Simulation summary

Compound; Space group; Functional; Onset of direct absorption at 1 per μm [eV]; Calculated onset above band gap [eV]; Onset of direct absorption at 10 per μm [eV]; Direct absorption at 589 nm [per μm]; Efficiency of an ideal solar cell 0.5 μm thick by direct absorption [%]
orthorhombic Cl1 F3 Pt1 Rb2; Amm2; r²SCAN shifted to the HSE06 gap; 4.59; 0.75; 5.87; 0.00; 0.0